Simulation summary

GGA-PBEsol predicts that a Cr interstitial (Cr_i) in zincblende carborundum (+1 charge state with 5 unpaired e⁻) has a separation between the chromium atom and each of its 4 nearest carbon atoms of 1.97 Å, a Cr–C bond-stretching force constant (4 nearest C neighbours) of 12.8 eV/Å², a separation between the chromium atom and each of its 6 nearest silicon atoms of 2.32 Å and a Cr–Si bond-stretching force constant (6 nearest Si neighbours) of 7.7 eV/Å².